ordered ScAl0.25Ga0.75O3 (R3, no. 146) | r2SCAN0 (remark: doubtful: it includes the strain energy of another functional's geometry) | formation energy referenced to the R32 phases of ScGaO3 and ScAlO3: 0.332 meV/atom